Within r²SCAN, Pb_Si in beta-moly disilicide (sublattice concentration 1/18) is found to have an a of 4.647 Å, a cell length c of 6.647 Å, an average bond length at the dopant site (10 nearest neighbors) of 2.744 Å and a change in average atomic volume of 3.677 %.